Simulation summary

MgAg$_{2}$SiS$_{4}$ in I-4, (001) biaxial strain, ε = +3% by HSE06@PBE → calculated minimum direct band gap 3.047 eV
Fe$_{6}$PtNi in P4/mmm, (110) biaxial strain, ε = -0.75% by DFT-PBEsol → net magnetic moment μ 2.1 Bohr magnetons per atom
GeCSe4 in Cc, +2.25% shear strain between [100] and [010] by PET-OMAD-S (machine-learned potential) → total energy per atom referenced to zero strain 0.582 meV/atom, shear stress 0.340 GPa
ordered Ga$_{0.4}$Al$_{0.6}$ in C2/m, (001) biaxial strain, ε = -3.6% by DFT (r2SCAN) → DOS within ~0.2 eV of E$_{F}$ 0.388 states/eV per atom